Simulation summary

We ran DFT (r2SCAN) on PdPb₂ on top of Ge (001) and found that its interface energy is 0.57 J/m². When NbGa₃ (001) deposited on SrHfO₃ (010) is calculated with r2SCAN+rVV10, the shortest distance across is 2.05 Å and the interface dipole is 1.43 eV. We ran DFT (r2SCAN) on PtSn on diamond(110) and found that its interface energy is 4.33 J/m². We ran r2SCAN with HSE06 band edges on ScCo₂ on top of 6H-SiC (0001) (remark: this method failed its lab check) and found that its electron barrier is 1.36 eV and its hole barrier is 1.55 eV.